Simulation summary

Within r2SCAN + spin-orbit coupling, Pt(SO4)2 in C2/m is found to have a valence spin splitting of 0.00 meV, a valence spin splitting coefficient α of 0.00 eV Å, a conduction spin splitting of 0.00 meV and a conduction spin splitting coefficient α of 0.00 eV Å. NaCu2O2 in Pnma was studied in r2SCAN+U, where its formation energy equals -1.06 eV/atom.